DFT results

tetragonal ZrNiP2 (space group P4/nmm, tetragonal), r2SCAN-relaxed structure | LAK + Boltzmann transport with a constant mean free path (remark: the same calculation in r2SCAN missed its lab check; so anisotropic that a polycrystal's value can lie far from the mean) | apparent carrier density from the size of the mean Hall coefficient at 295 K 2.10 ×10²² cm⁻³ | Hall mobility at 295 K per nm of mean free path 1.47 cm²/(V s)
first transition state in the aqueous cleavage of the Si-H bond of Si-H on the dimer of a nine-atom cage cut from Si(100) and capped with H (a cluster model of silicon) by F⁻, 3 further explicit waters, etchant at 1 mol/L, associative path; at this point: Si-O forms and 2 H transfers | B3LYP-D4/C-PCM | Si-H distance (bond to the leaving group) 1.488 Å | magnitude of the imaginary frequency 533 cm-1 | Si-O distance (forming bond) 2.163 Å | angle between the forming bond and the bond to the leaving group 83 degrees
aqueous half-reaction [WO(OH)(H2O)4]²⁺ + H⁺ + e⁻ ⇌ [W(OH)2(H2O)4]²⁺ | r2SCAN-D4/SMD//B3LYP-D4 with 12 explicit outer waters (remark: the method's mean absolute error on like measurements is 0.30 V) | standard reduction potential vs SHE -0.84 V
SiBr2Cl2* → SiBrCl2* + Br* on Si-terminated TiSi(210) (b < c < a) | harmonic transition-state theory on rev-vdW-DF2 (remark: this method missed its lab check on barriers; the saddle is mainly another motion than the bond's breaking) | log10 of the forward rate constant in s⁻¹ (200 °C) 10.5 | log10 of the forward rate constant in s⁻¹ (300 °C) 10.8 | log10 of the forward rate constant in s⁻¹ (400 °C) 11.1 | log10 of the backward rate constant in s⁻¹ (300 °C, per site at unit coverages) -6.0 | log10 of the reaction probability per collision from the gas (300 °C) -0.4
B_Al substitutional defect at the 180° DW on (21-30) in wz-AlN, wall: IDB*, kink spacing: 2½ cells, step: motion of these kinks, biaxial strain normal to polar axis: -2%, defect charge: 0, wall area per defect: 81 Å² | r2SCAN+rVV10 (remark: not checked against measurements) | binding energy to the wall (positive if they attract) 0.303 eV | size of its energy difference between the two domains 0.000 eV
an O vacancy with added NH near the interface of amorphous HfO2 on amorphous InGa3Zn2O8, 0.7 Å into the amorphous InGa3Zn2O8 from interface 1 | hybrid DFT (HSE06) (remark: one site in one model; the passivant doesn't stay bonded at the defect) | net spin moment (charge state +1) 1 μB | largest Hirshfeld spin of one atom, on N (charge state +1) 0.80 μB
SrNiSi3 (space group I4mm), r2SCAN structure | hybrid DFT (HSE06) | product ρλ of resistivity and mean free path (constant mean free path, along a) 13.1 ×10⁻¹⁶ Ω m² | product ρλ of resistivity and mean free path (constant mean free path, along c) 23.0 ×10⁻¹⁶ Ω m² | product ρλ of resistivity and mean free path (constant mean free path, from the conductivity's mean over directions) 15.3 ×10⁻¹⁶ Ω m²
amorphous InGaZnO4, O atom (neighbours Ga at 1.82 Å (which has 4 O), Zn at 1.95 Å (4 O), Zn at 1.97 Å (4 O); 5.86 Å from the defect) at an O vacancy (charge +1; the missing O was bonded to 2 Ga and 1 Zn; nearest metals Ga at 1.1 Å, Zn at 2.1 Å, Ga at 2.8 Å, Ga at 3.0 Å and Ga at 3.2 Å) | HSE06 on r2SCAN geometries (remark: not checked against measurements; a learned potential made the glass; this form is never the stable one in HSE06) | isotropic ¹⁷O hyperfine coupling -51.1 MHz | principal ¹⁷O hyperfine value (smallest in size) -43.2 MHz | principal ¹⁷O hyperfine value (middle in size) -43.3 MHz | principal ¹⁷O hyperfine value (largest in size) -66.6 MHz
gas-phase reaction TeF2 + H2O → TeF(OH) + HF | r2SCAN-D4//PBE0-D3(BJ) (remark: not checked against measurements; the saddle lies below the separated products; the barrier from the reactants' complex may be much higher) | activation enthalpy at 298 K (one step, from separated reactants) 3.5 kJ/mol
reactant complex of the gas-phase ligand exchange Ni(tmeda)Cl2 + AlH3 → NiH(tmeda)Cl + AlH2Cl, triplet; tmeda: tetramethylethylenediamine | PW6B95-D3(BJ)//ωB97X-D3(BJ) (remark: not checked against measurements) | enthalpy at 298 K relative to the separated reactants -98.0 kJ/mol
O vacancy with added F near the interface of Al2O3 on As-terminated In0.5Ga0.5As(001), 1.0 Å into the amorphous Al2O3 from interface 1, the upper As-terminated (001) face of In0.5Ga0.5As against Al2O3 | HISS (remark: one site in one model; includes a wider rearrangement of the stack; not checked against measurements) | passivation reaction energy (negative if exothermic) exchanging atoms with F2 molecules (Fermi level at mid-gap of In0.5Ga0.5As) -4.18 eV | passivation reaction energy (negative if exothermic) from HF, releasing 1/2 H2 (Fermi level at mid-gap of In0.5Ga0.5As) -1.14 eV
gaseous Ti(NH2)3⁻, singlet, anion of: triamidotitanium | B2GP-PLYP-D3(BJ)//ωB97X-D3(BJ) (remark: a ground state's spin is unsure; more diffuse functions might bind the anion more; the ion is at best metastable) | electronic energy of the triplet relative to the singlet -0.08 eV
elementary step Rh(C2H5)(CO)2* → Rh(C2H4)(CO)2* + H* at the Al/Rh-terminated (110) surface of RhAl | harmonic transition-state theory on r2SCAN+rVV10//rev-vdW-DF2 (remark: the same calculation in rev-vdW-DF2 missed its lab check on barriers; the barrier may be too low, as DFT didn't follow the whole path) | log10 of the forward rate constant in s⁻¹ (200 °C) 10.2 | log10 of the forward rate constant in s⁻¹ (300 °C) 10.6 | log10 of the forward rate constant in s⁻¹ (400 °C) 10.9 | log10 of the backward rate constant in s⁻¹ (300 °C, per site at unit coverages) 3.9
bare amorphous Al2O3, Al atom (in C2H6Al; bonded to 2 C, and to 2 O of the surface) of reacted AlMe2Cl (split into C2H6Al (on Al and O) and Cl (on Al)), coverage 0.90 per nm² | r2SCAN ΔSCF on r2SCAN+rVV10 geometries (remark: its lab check passed, but had no case like this; one small patch, and a learned potential made the glass; its calibration, in a metal, may not carry over; other products may be lower) | core-level Al 2p3/2 binding energy (from the vacuum level of the adsorbate-free surface, calibrated to one measured line) 80.02 eV
reaction HMe-amd* → Me-amd* + H* on Ir(111), HMe-amd: N,N'-dimethylacetamidine, Me-amd: N,N'-dimethylacetamidinate | RPBE//rev-vdW-DF2 | activation barrier from the adsorbed reactant 0.41 eV | energy of the transition state relative to the gas-phase reactant 0.06 eV
a Ga dangling bond (backed by three N) near the interface of SiO2 on GaN(1-100), 0.7 Å into the GaN from interface 2, total charge 0, reaction: Ga• + H2 → Ga-H + H | hybrid DFT (HSE06) (remark: one path at one site in one model; not checked against measurements) | reaction energy (final less initial state) 1.20 eV